First-principles data

At the transition-state theory on optB88-vdW//r2SCAN+rVV10 level, tricarbonyl(2,3-dimethylbutadiene)ruthenium adsorbed on a full inhibitor layer of acetic acid (bound by AcOH → C2H3O2* + ½ H2; 7.6 per nm²) on bare Ru(0001) (1.57 nm² cell, gas at 10 Pa) (remark: not checked against measurements; with estimated vibrations) shows a log10 of the equilibrium fractional coverage by the intact molecule, ignoring reactions (250 °C) of -9.9.
At the transition-state theory on r2SCAN+rVV10 level, RuO4 adsorbed on a full inhibitor layer of 2,2,6,6-tetramethyl-3,5-heptanedione (enol) (bound by Hthd + OH* → C11H19O2* + H2O; 1.4 per nm²) on a-SiO2 (4.1 OH/nm²) (supercell area 1.45 nm², p_gas = 10 Pa) (remark: not checked against measurements; one patch of a glass that a learned potential made; the reference layer relaxed to a lower form; the slab has a lower form; with estimated vibrations) shows a log10 of the equilibrium fractional coverage by the intact molecule, ignoring reactions (250 °C) of -7.4.
At the transition-state theory on ωB97M-V//r2SCAN+rVV10 level, ethanol adsorbed on NH2/NH-terminated amorphous Si3N4 (4.3 NH2/nm², 4.3 NH/nm²) (supercell area 1.16 nm², p_gas = 10 Pa) (remark: not checked against measurements; one patch of a glass that a learned potential made; the slab has a lower form) shows a log10 of the equilibrium fractional coverage by the intact molecule, ignoring reactions (250 °C) of -4.9.
At the transition-state theory on r2SCAN+rVV10 level, tetrakis(dimethylamido)hafnium adsorbed on a full inhibitor layer of thiophene (bound by thiophene → C4H4S*; 2.7 per nm²), less one molecule per cell, on clean W(110) (supercell area 1.48 nm², p_gas = 10 Pa) (remark: not checked against measurements; with estimated vibrations) shows a log10 of the equilibrium fractional coverage by the intact molecule, ignoring reactions (250 °C) of -5.2.
According to transition-state theory on rev-vdW-DF2//r2SCAN+rVV10, H2O adsorbed on a full inhibitor layer of aniline (bound by aniline → C6H6N* + ½ H2; 2.6 per nm²) on clean Mo(110) (supercell area 1.54 nm², p_gas = 10 Pa) (remark: r2SCAN+rVV10 missed its lab check on layers' densities and losses) has a log10 of the equilibrium fractional coverage by the intact molecule, ignoring reactions (250 °C) of -7.8.
According to transition-state theory on HSE06-D3(BJ)//r2SCAN+rVV10, MoCl5 adsorbed on a full inhibitor layer of hexanethiol (bound by HexSH + OH* → C6H13S* + H2O; 4.5 per nm²) on a-Al2O3 (7.2 OH/nm²) (supercell area 1.11 nm², p_gas = 10 Pa) (remark: not checked against measurements; its electronic state is in doubt; one patch of a glass that a learned potential made; the adsorbed precursor has a lower state, perhaps behind a barrier; the slab has a lower form; with estimated vibrations) has a log10 of the equilibrium fractional coverage by the intact molecule, ignoring reactions (400 °C) of -9.3.
At the transition-state theory on optB88-vdW//r2SCAN+rVV10 level, HfCl4 adsorbed on a full inhibitor layer of butanethiol (bound by BuSH → C4H9S* + ½ H2; 6.1 per nm²), less one molecule per cell, on clean Co(0001) (supercell area 1.47 nm², p_gas = 10 Pa) (remark: not checked against measurements; with estimated vibrations) shows a log10 of the equilibrium fractional coverage by the intact molecule, ignoring reactions (250 °C) of -7.8.
At the transition-state theory on optB88-vdW//r2SCAN+rVV10 level, (cyclopentadienyl)indium adsorbed on bare TiN(100) surface (supercell area 1.16 nm², p_gas = 10 Pa) (remark: not checked against measurements; its electronic state is in doubt) shows a log10 of the equilibrium fractional coverage by the intact molecule, ignoring reactions (250 °C) of -5.2.
At the transition-state theory on r2SCAN+rVV10 level, tricarbonyl(trimethylenemethane)ruthenium adsorbed on a full inhibitor layer of pyridine (bound by pyridine → C5H4N* + ½ H2; 4.7 per nm²) on bare Cu(111) (1.48 nm² cell, gas at 10 Pa) (remark: not checked against measurements; with estimated vibrations) shows a log10 of the equilibrium fractional coverage by the intact molecule, ignoring reactions (250 °C) of -9.6.
According to transition-state theory on ωB97M-V//r2SCAN+rVV10, bis(cyclopentadienyl)dimethylhafnium adsorbed on a full inhibitor layer of butanethiol (bound by BuSH + OH* → C4H9S* + H2O; 3.3 per nm²), less one molecule per cell, on a-HfO2 (6.7 OH/nm²) (supercell area 1.19 nm², p_gas = 10 Pa) (remark: not checked against measurements; one patch of a glass that a learned potential made; with estimated vibrations) has a log10 of the equilibrium fractional coverage by the intact molecule, ignoring reactions (250 °C) of -5.7.